1. Al3SbTe2 in I4/mmm, No. 139: BLYP DOS within ~0.4 eV of E_F 0.313 states/eV per atom